DFT results

Task: estimate the r2SCAN meta-GGA result for an In atom (bonded to 4 O; to 5 O without the defect; 2.59 Å from the defect) at an O vacancy holding two H (charge +2; as one H on metal and a hydroxyl; the missing O was bonded to 3 In and 1 Ga; nearest metals Ga at 1.9 Å, In at 2.3 Å, In at 2.4 Å, In at 2.6 Å and In at 3.5 Å) in amorphous InGaZnO4 of low density (5.53 g/cm³) (remark: not checked against measurements; a learned potential made the glass; includes a lasting rearrangement of the glass; without the cell's charged background, about 0.2 eV higher per unit of positive charge; with the core hole its sign may differ).
Answer: initial-state In 1s binding-energy shift (relative to its element's mean in the defect-free film) 0.32 eV and initial-state In 1s binding-energy shift (relative to the same atom without the defect) 0.20 eV